- a-InGaZnO (In:Ga:Zn = 1:1:4), In atom (bonded to 5 O; 3.97 Å from the defect) at an O vacancy with one H 3.0 Å away (charge -1; as H on metal; the missing O was bonded to 1 In and 2 Zn; the metals nearest to the vacant site are In at 1.5 Å, Zn at 1.7 Å, Zn at 2.6 Å, Ga at 3.1 Å and Zn at 3.1 Å): r2SCAN (remark: such values missed their lab check, which had only other elements; a learned potential made the glass; metals trap two of the electrons, and in HSE06 such forms are almost never as stable as charge +1) quadrupole coupling C_Q of ¹¹⁵In -245 MHz, field-gradient asymmetry η 0.56
- a-In-Ga-O (cation ratio In:Ga = 1:1), In atom (bonded to 6 O at 2.05 to 2.44 Å), quenched sample no. 6, free of defects: LAK on r2SCAN geometries (remark: such values missed their lab check, which had only other elements; a learned potential made the glass) quadrupole coupling C_Q of ¹¹⁵In 334 MHz
- amorphous In2O3 (a-In2O3), In atom (neighbours O at 2.05, 2.07 and 2.10 Å; H at 1.75 Å; nearest metal In at 3.40 Å; 1.75 Å from the defect) at interstitial H (charge -1; as H on metal; nearest metals In at 1.7 Å, In at 2.2 Å, In at 2.6 Å, In at 2.8 Å and In at 2.9 Å): r2SCAN (remark: such values missed their lab check, which had only other elements; a learned potential made the glass; usually not the lowest form at this charge) quadrupole coupling C_Q of ¹¹⁵In -234 MHz, field-gradient asymmetry η 0.38
- a-InGaZnO (In:Ga:Zn = 10:1:1), In atom (bonded to 6 O; 3.81 Å from the defect) at interstitial H (charge -1; as H on metal; nearest metals In at 1.8 Å, Ga at 2.3 Å, In at 2.9 Å, In at 2.9 Å and In at 3.7 Å): HSE06 on r2SCAN geometries (remark: such values missed their lab check, which had only other elements; a learned potential made the glass; usually not the lowest form at this charge) quadrupole coupling C_Q of ¹¹⁵In 115 MHz
- a-InGaZnO (In:Ga:Zn = 3:1:1), In atom (bonded to 6 O; to 5 O without the defect; 2.64 Å from the defect) at interstitial H (charge +1; as a hydroxyl; nearest metals Zn at 2.3 Å, In at 2.6 Å, In at 2.6 Å, In at 2.6 Å and In at 3.0 Å): r2SCAN (remark: such values missed their lab check, which had only other elements; a learned potential made the glass; the structure isn't a minimum in HSE06; includes a lasting rearrangement of the glass) quadrupole coupling C_Q of ¹¹⁵In -122 MHz, field-gradient asymmetry η 0.85
- a-In-Ga-O (cation ratio In:Ga = 2:1), In atom (bonded to 5 O; 3.91 Å from the defect) at interstitial H (charge -1; as H on metal; nearest metals In at 1.8 Å, In at 2.0 Å, Ga at 2.4 Å, Ga at 3.3 Å and Ga at 3.6 Å): HSE06 on r2SCAN geometries (remark: such values missed their lab check, which had only other elements; a learned potential made the glass; usually not the lowest form at this charge; the sign means little, as η is near 1) quadrupole coupling C_Q of ¹¹⁵In -280 MHz
- a-In-Zn-O (cation ratio In:Zn = 1:2), In atom (bonded to 5 O; 2.91 Å from the defect) at interstitial H (charge -1; as H on metal; nearest metals Zn at 1.7 Å, Zn at 1.8 Å, In at 2.9 Å, Zn at 3.0 Å and Zn at 3.2 Å): HSE06 on r2SCAN geometries (remark: such values missed their lab check, which had only other elements; a learned potential made the glass; usually not the lowest form at this charge) quadrupole coupling C_Q of ¹¹⁵In -191 MHz
- a-In-Zn-O (cation ratio In:Zn = 2:1), In atom (with a share of the trapped electrons; neighbours O at 2.13, 2.18 and 2.23 Å; H at 2.41 Å; nearest metal Zn at 2.83 Å; 1.41 Å from the defect) at an O vacancy with one H 2.8 Å away (charge -1; as H on metal; the missing O was bonded to 3 In; the metals nearest to the vacant site are In at 1.4 Å, Zn at 2.0 Å, Zn at 2.4 Å, In at 2.5 Å and Zn at 3.2 Å): r2SCAN (remark: such values missed their lab check, which had only other elements; a learned potential made the glass; the structure isn't a minimum in HSE06; it may ionize in a larger cell; metals trap two of the electrons, and in HSE06 such forms are almost never as stable as charge +1) quadrupole coupling C_Q of ¹¹⁵In -301 MHz, field-gradient asymmetry η 0.55
- a-InGaZnO (In:Ga:Zn = 5:1:3), In atom (bonded to 6 O; 2.78 Å from the defect) at an O vacancy with one H 3.0 Å away (charge -1; as H on metal; the missing O was bonded to 1 Ga and 2 Zn; the metals nearest to the vacant site are Ga at 1.6 Å, Zn at 1.7 Å, Zn at 2.0 Å, Zn at 3.0 Å and Zn at 3.2 Å): r2SCAN (remark: such values missed their lab check, which had only other elements; a learned potential made the glass; it may ionize in a larger cell; metals trap two of the electrons, and in HSE06 such forms are almost never as stable as charge +1) quadrupole coupling C_Q of ¹¹⁵In -207 MHz, field-gradient asymmetry η 0.13
- a-In-Zn-O (cation ratio In:Zn = 5:1), In atom (bonded to 6 O; 3.11 Å from the defect) at interstitial H (charge -1; as H on metal; nearest metals In at 1.7 Å, In at 2.5 Å, In at 3.1 Å, In at 3.3 Å and In at 3.4 Å): r2SCAN (remark: such values missed their lab check, which had only other elements; a learned potential made the glass; usually not the lowest form at this charge; includes a lasting rearrangement of the glass) quadrupole coupling C_Q of ¹¹⁵In -335 MHz, field-gradient asymmetry η 0.64
- a-InGaZnO (In:Ga:Zn = 1:2:1), In atom (bonded to 6 O; to 5 O without the defect; 3.97 Å from the defect) at an O vacancy holding two H (charge 0; as two H on metals; the missing O was bonded to 2 Ga and 1 Zn; nearest metals Zn at 1.7 Å, Ga at 1.9 Å, Ga at 2.1 Å, Ga at 3.1 Å and Zn at 3.3 Å): HSE06 on r2SCAN geometries (remark: such values missed their lab check, which had only other elements; a learned potential made the glass) quadrupole coupling C_Q of ¹¹⁵In 250 MHz
- amorphous In-Ga-Zn oxide (In:Ga:Zn = 3:1:2), In atom (with a share of the trapped electrons; neighbours O at 2.13, 2.17, 2.23 and 2.39 Å; nearest metal Zn at 3.05 Å; 1.87 Å from the defect) at an O vacancy (charge 0; the missing O was bonded to 3 In; nearest metals In at 1.9 Å, In at 1.9 Å, In at 2.3 Å, Zn at 3.5 Å and Zn at 3.5 Å): HSE06 on r2SCAN geometries (remark: such values missed their lab check, which had only other elements; a learned potential made the glass) quadrupole coupling C_Q of ¹¹⁵In -153 MHz, field-gradient asymmetry η 0.23
- a-InGaZnO (In:Ga:Zn = 2:1:1), In atom (bonded to 5 O; 3.96 Å from the defect) at an O vacancy holding one H (charge -1; as H on metal; the missing O was bonded to 1 In, 1 Ga and 1 Zn; nearest metals Ga at 1.5 Å, In at 1.9 Å, Zn at 2.4 Å, Ga at 3.4 Å and Ga at 3.6 Å): LAK on r2SCAN geometries (remark: such values missed their lab check, which had only other elements; a learned potential made the glass; it may ionize in a larger cell; metals trap two of the electrons, and in HSE06 such forms are almost never as stable as charge +1) quadrupole coupling C_Q of ¹¹⁵In 121 MHz
- a-InGaZnO (In:Ga:Zn = 3:2:1), In atom (bonded to 6 O; 3.80 Å from the defect) at an O vacancy holding two H (charge +2; as one H on metal and a hydroxyl; the missing O was bonded to 2 In and 1 Ga; nearest metals In at 2.0 Å, In at 2.1 Å, Ga at 2.8 Å, Ga at 3.0 Å and Ga at 3.4 Å): LAK on r2SCAN geometries (remark: such values missed their lab check, which had only other elements; a learned potential made the glass) quadrupole coupling C_Q of ¹¹⁵In -125 MHz
- a-In-Zn-O (cation ratio In:Zn = 1:5), In atom (bonded to 5 O; 3.37 Å from the defect) at an O vacancy (charge 0; the missing O was bonded to 1 In and 3 Zn; nearest metals Zn at 1.7 Å, Zn at 1.7 Å, Zn at 1.7 Å, In at 2.5 Å and In at 3.4 Å): HSE06 on r2SCAN geometries (remark: such values missed their lab check, which had only other elements; a learned potential made the glass) quadrupole coupling C_Q of ¹¹⁵In -99 MHz
- a-InGaZnO (In:Ga:Zn = 4:1:1), In atom (with a share of the trapped electrons; neighbours O at 2.12, 2.19, 2.24 and 2.30 Å; nearest metal Zn at 2.99 Å; 5.56 Å from the defect) at interstitial H (charge -1; as a hydroxyl; nearest metals In at 2.4 Å, Ga at 2.5 Å, In at 2.5 Å, In at 2.6 Å and Zn at 2.7 Å): r2SCAN (remark: such values missed their lab check, which had only other elements; a learned potential made the glass; it may ionize in a larger cell; metals trap two of the electrons, and in HSE06 such forms are almost never as stable as charge +1; includes a lasting rearrangement of the glass) quadrupole coupling C_Q of ¹¹⁵In 278 MHz, field-gradient asymmetry η 0.35
- amorphous In-Ga-Zn oxide (In:Ga:Zn = 2:1:3), In atom (bonded to 5 O; to 6 O without the defect; 2.58 Å from the defect) at an O vacancy (charge 0; the missing O was bonded to 3 In and 1 Zn; nearest metals In at 1.7 Å, Zn at 1.9 Å, In at 2.5 Å, In at 2.6 Å and In at 3.2 Å): HSE06 on r2SCAN geometries (remark: such values missed their lab check, which had only other elements; a learned potential made the glass; includes a lasting rearrangement of the glass) quadrupole coupling C_Q of ¹¹⁵In -182 MHz
- a-In-Zn-O (cation ratio In:Zn = 1:1), In atom (bonded to 6 O; 3.60 Å from the defect) at an O vacancy holding two H (charge 0; as two H on metals; the missing O was bonded to 2 In and 2 Zn; nearest metals Zn at 2.0 Å, In at 2.1 Å, Zn at 2.5 Å, In at 2.7 Å and In at 3.4 Å): HSE06 on r2SCAN geometries (remark: such values missed their lab check, which had only other elements; a learned potential made the glass; the structure isn't a minimum in HSE06) quadrupole coupling C_Q of ¹¹⁵In 213 MHz
- a-In-Ga-O (cation ratio In:Ga = 3:1), In atom (bonded to 6 O; 3.21 Å from the defect) at an O vacancy (charge +2; the missing O was bonded to 2 In and 1 Ga; nearest metals Ga at 2.1 Å, In at 2.5 Å, In at 2.7 Å, In at 3.1 Å and In at 3.2 Å): r2SCAN (remark: such values missed their lab check, which had only other elements; a learned potential made the glass) quadrupole coupling C_Q of ¹¹⁵In -196 MHz, field-gradient asymmetry η 0.67
- a-In-Ga-O (cation ratio In:Ga = 1:2), In atom (bonded to 5 O; to 6 O without the defect; 3.21 Å from the defect) at an O vacancy (charge +2; the missing O was bonded to 3 Ga; nearest metals Ga at 2.1 Å, Ga at 2.4 Å, Ga at 2.5 Å, In at 3.2 Å and Ga at 3.3 Å): LAK on r2SCAN geometries (remark: such values missed their lab check, which had only other elements; a learned potential made the glass) quadrupole coupling C_Q of ¹¹⁵In -366 MHz
- a-InGaZnO (In:Ga:Zn = 1:4:1), In atom (bonded to 5 O; to 6 O without the defect; 2.35 Å from the defect) at an O vacancy (charge +2; the missing O was bonded to 1 In, 2 Ga and 1 Zn; nearest metals Ga at 1.9 Å, Zn at 2.2 Å, In at 2.3 Å, Ga at 2.4 Å and Ga at 3.5 Å): r2SCAN (remark: such values missed their lab check, which had only other elements; a learned potential made the glass; includes a lasting rearrangement of the glass) quadrupole coupling C_Q of ¹¹⁵In 92 MHz, field-gradient asymmetry η 0.39
- a-InGaZnO (In:Ga:Zn = 2:3:1), In atom (bonded to 6 O at 2.09 to 2.30 Å), quenched sample no. 8, free of defects: r2SCAN with semicore states (remark: such values missed their lab check, which had only other elements; a learned potential made the glass) quadrupole coupling C_Q of ¹¹⁵In -290 MHz
- a-In-Zn-O (cation ratio In:Zn = 1:3), In atom (bonded to 5 O; to 6 O without the defect; 2.45 Å from the defect) at an O vacancy (charge +2; the missing O was bonded to 2 In and 2 Zn; nearest metals Zn at 2.3 Å, Zn at 2.4 Å, In at 2.5 Å, In at 2.6 Å and Zn at 2.9 Å): LAK on r2SCAN geometries (remark: such values missed their lab check, which had only other elements; a learned potential made the glass) quadrupole coupling C_Q of ¹¹⁵In -212 MHz
- a-In-Ga-O (cation ratio In:Ga = 1:5), In atom (bonded to 6 O at 2.08 to 2.33 Å), quenched sample no. 5, free of defects: LAK on r2SCAN geometries (remark: such values missed their lab check, which had only other elements; a learned potential made the glass) quadrupole coupling C_Q of ¹¹⁵In -162 MHz